Simulation summary

- Rb2NbVBr6 [P-3m1]: r²SCAN+U+rVV10 net moment 0.0 μB/atom
- NaFe2O2N [Cm, No. 8]: r2SCAN net moment 0.0 μB/atom